(CH3)3CNH2(ads) on Ru(0001) with an initial EtCp coverage of 1.9 per nm², 1.59 nm² of surface per periodic cell; RPBE//rev-vdW-DF2 (remark: the same calculation in rev-vdW-DF2 missed its lab check on clean surfaces); binding energy to the surface (negative if bound) 0.13 eV
the gas-phase reaction CHF3 → CF2 + HF; ωB97M(2)//PBE0-D3(BJ) (remark: the same calculation in ωB97M-V missed its lab check on main-group barriers); one-step enthalpy of activation, 298 K 300.4 kJ/mol
loss of one H atom from adsorbed CH3OH to the Mo(110) surface, leaving CH2OH* and H*, at a fluorine precoverage of 10.7 atoms per nm², 1.12 nm² of surface per periodic cell; RPBE//rev-vdW-DF2 (remark: the layer rearranges into a higher form than its reference, and a lower one may exist; the layer has a lower arrangement that the search missed; the barrier may be too high, as the path starts above the reactants' lowest state; counts from the reactant's rearranged layer; the top may be too high, as its layer is in a higher form than the reactant's); reverse activation barrier from the separately adsorbed products 1.56 eV
O at an interstitial site in amorphous In-Ga-Zn oxide (In:Ga:Zn = 1:4:1 at. ratio), charge -2, as an oxide ion, with O bonded to Ga at 1.82 Å, Ga at 1.89 Å, Zn at 1.99 Å; r²SCAN (remark: a learned potential made the glass); wavenumber of the highest harmonic normal mode of the defect in a frozen host 670 cm-1; atoms-in-molecules (AIM) charge on that oxygen atom -1.31 e
amorphous indium gallium zinc oxide with an atomic ratio of In:Ga:Zn = 1:1:4, metal with the most spin at interstitial H (charge 0; with a neutral H atom or a hole on O); LAK on r2SCAN geometries (remark: a learned potential made the glass; the isotropic part lacks core polarization; such forms are almost never the stable ones; most sites ionize in HSE06); isotropic ⁶⁷Zn hyperfine coupling (mean over 8 sites where that is Zn) -44.0 MHz; isotropic ⁶⁷Zn hyperfine coupling (lowest of 8 sites where that is Zn) -71.0 MHz; isotropic ⁶⁷Zn hyperfine coupling (highest of 8 sites where that is Zn) 7.0 MHz; scatter (1σ) of the isotropic ⁶⁷Zn hyperfine coupling (over 8 sites where that is Zn) 23 MHz
OH-terminated amorphous InGaZnO4 (6.9 OH nm⁻²), surface Zn atom (bonded to 4 O, and to O of the adsorbate; 2.4 Å below the adsorbate-free surface's top heavy atom) beside the adsorbed product of the step O-AlCl2* + H2O → O-AlCl(OH)* + HCl (earlier: AlCl3 monomer binds at O-H and loses Cl as HCl), at a coverage of 0.86/nm²; r2SCAN ΔSCF on r2SCAN+rVV10 geometries (remark: its lab check passed, but had no case like this; one small patch, and a learned potential made the glass; the surface is metastable, as it has a lower form; its calibration, in a metal, may not carry over; the product may have lower forms); EB(Zn 2p3/2) (adsorbate-free surface E_vac = 0, calibrated to one experimental line) 1025.74 eV
cubic Y2O3 [Ia-3], vacancy of O next to a vacancy of Y, in its lowest form at each charge; HSE06 (remark: not checked against measurements); ε(2−/3−) − Ev 5.43 eV; pressure coefficient of the (-2/-3) charge transition level with respect to the valence band edge 24 meV/GPa; linear pressure coefficient of E_CBM − ε(-2/-3) 5 meV/GPa
gas-phase reaction PH2F → PH + HF; transition-state theory on CCSD(T)//PBE0-D3(BJ) (remark: not checked against measurements; the products need a change of spin); log10 k∞ (s⁻¹) at 200 °C -20.6; log10 k∞ (s⁻¹) at 300 °C -14.5; log10 k∞ (s⁻¹) at 400 °C -10.2